First-principles data

hexagonal TaN in P-62m, He_i migration, along the fastest direction [001], He pressure of 1 bar, assuming a dilute solution and no compound formation by PBEsol + harmonic transition-state theory on rescaled r²SCAN geometries and vibrations (remark: not checked against measurements) → log₁₀ of the permeability Φ (atoms m⁻¹ s⁻¹) at 100 °C -51.5, log₁₀ of the permeability Φ (atoms m⁻¹ s⁻¹) at 400 °C -21.5, log₁₀ of the permeability Φ (atoms m⁻¹ s⁻¹) at 800 °C -7.6